Calculated properties

Formula, Symmetry, Case, Functional, Remark, Result, measured
AgRbH₂Br₄, I222, -, GGA-PBEsol, -, θ_D from the mean sound velocity 129.2 K, -
Mn₂Mg₂SiGe, Imma, -, rev-vdW-DF2, not the ground state, electronic density of states near the Fermi level (within about 0.4 eV) 0.562 states/eV per atom; electron spin polarization in an energy window around E_F -10.45 %; maximum atom-resolved spin moment 1.898 Bohr magnetons; mixing energy relative to MgMnSi and MgMnGe in the P4/nmm structure 2.629 meV/atom, -
CuV, P4/mmm, -, MS2, doubtful: it relaxed to a cell whose proportions differ from the given one's by over 8%, atomic volume 12.3 Å³ per atom, -
YLa₂O₃, P-3m1, +1.2% biaxial strain in the (0001) plane, GAM, -, atomic volume 16.9 Å³ per atom, -
PdPt₅Si₃, Amm2, -, r2SCAN meta-GGA, -, formation enthalpy -0.65 eV/atom, -
ZnCuPtSr, R3m, +0.8% uniaxial strain along [1-100], r2SCAN meta-GGA, -, atomic volume 21.5 Å³ per atom, -
PbAlHf₄, I422, -, r2SCAN meta-GGA, -, softest optical mode frequency at q = 0 (negative if unstable) 59.45 cm⁻¹, -
Li5VO5, C2/m, -, r²SCAN+D3(BJ)-ATM, -, atomic volume 8.6 Å³ per atom, -
ErBaB₂O₆, R-3, -, r2SCAN meta-GGA, "doubtful: the cells may be in different spin or electronic states, so their differences needn't come from the stated change", calculated band-gap energy 0.27 eV, -
VCu₂BaS₄, I222, -, r2SCAN meta-GGA, -, atomic volume 22.8 Å³ per atom, -
SrPb2Te3, P-3m1, -, rSCAN, -, directionally averaged hole effective mass (harmonic mean) 0.264 m_e, -
CuPd₂Mg, P4/mmm, -, GGA-PBEsol, -, formation enthalpy -0.46 eV/atom, -
TaB, Cmcm, +3% shear strain between [100] and [010], HSE03, -, calculated band-gap energy 0.00 eV, "unstrained TaB (Cmcm): band gap 0 eV (a metal, no gap)"
PtPd2, P-3m1, -, MACE-MPA-0 (machine-learned potential), -, atomic volume 15.5 Å³ per atom, -
Cu₂Zr₂Si₂AsP, P4mm, -, LAK, -, electronic density of states near the Fermi level (within about 0.2 eV) 0.159 states/eV per atom, -
InGa4P2As3, R3m, -, GGA-PBEsol, -, directionally averaged hole effective mass (harmonic mean) 0.100 m_e; Voigt–Reuss–Hill shear modulus 41.74 GPa; Young's modulus E in the Hill approximation 104.7 GPa; elastic stiffness c11 133.0 GPa; elastic stiffness c12 42.66 GPa, -